Calculated properties

At the r2SCAN+rVV10 level, the reaction OH* + phenol → OPh* + H2O (surface group's replacement) on (101) face of α-cristobalite (SiO₂) bearing 4.9 single silanols (≡Si–OH) per square nanometre (calculated in a cell of 1.63 square nanometers) shows a zero-point energy correction to the activation barrier from the adsorbed state of -0.11 eV, a ΔZPE (separated reactants → transition state) of -0.07 eV, a ZPE correction to E_ads (before reaction) of 0.04 eV and a ΔZPVE from isolated reactants to isolated products of -0.06 eV.